Computed values

CaAsP2 (P-1) / DFT (r2SCAN) / nearest neighbours (P–P): 2.19 Å / nearest neighbours (As–P): 2.32 Å / nearest neighbours (Ca–As): 2.95 Å
K3(B12H12)Br (R-3m) / DFT (r2SCAN) / electron density of states mass: 0.44 m_e / effective density of conduction states at 300 K: 7.4e+18 per cm³ / distance to the next conduction band: 0.71 eV / hole mass: 3.2 m_e / hole density of states mass: 7.5 m_e / effective density of valence states at 300 K: 5.1e+20 per cm³
C2P4O4S4F4 (P2/c) / r2SCAN+rVV10 / field gradient Vzz (C): -3.92 ×10²¹ V/m² / field gradient's asymmetry (C): 0.96
BaFeRhAs2 (I-4m2) / DFT (r2SCAN) / magnetic moment: 0.00 μB per atom